1T-PtS2 (P-3m1)
functional: PBEsol, with HSE06's band energies
weighted mobility of holes: 150 cm²/Vs
hole mobility perpendicular to the c axis in a tetragonal, trigonal or hexagonal crystal: 300 cm²/Vs